Calculated properties

We ran r2SCAN meta-GGA on TiCr5P3 (P21/m) and found that its density of states at the Fermi level is 0.46 per eV per atom. When Cu3AuS2 (P1) is calculated with r2SCAN meta-GGA, the bulk modulus is 62 GPa. We ran r2SCAN meta-GGA on InRh4Y (F-43m) and found that its optical dielectric constant (real part, 633 nm) is -15 and its imaginary permittivity ε″ at 633 nm is 30. When Ru7Y4Ge6 (Im-3m) is calculated with r2SCAN meta-GGA (remark: metallic, and in good metals electrons carry most of the heat), the B/G is 1.82, the longitudinal elastic wave velocity (v_l) is 5.56 km s⁻¹, the shear sound velocity is 3.13 km s⁻¹, the v_m is 3.48 km s⁻¹, the Θ_D is 403 K and the amorphous limit of the lattice thermal conductivity is 0.99 W/(m·K).